Simulation summary

Within LAK on r2SCAN geometries, an O atom (bonded to 2 In and 1 Ga; 3.09 Å from the defect) at an O vacancy holding two H (charge +2; as one H on metal and a hydroxyl; the missing O was bonded to 2 In, 1 Ga and 1 Zn; nearest metals Ga at 1.7 Å, Zn at 2.2 Å, In at 2.3 Å, In at 2.3 Å and In at 3.7 Å) in non-crystalline InGaZnO4 formed by cooling at 270 kelvin per picosecond (remark: such values missed their lab check; a learned potential made the glass) is found to have a ¹⁷O quadrupole coupling constant (C_Q) of 3.89 MHz.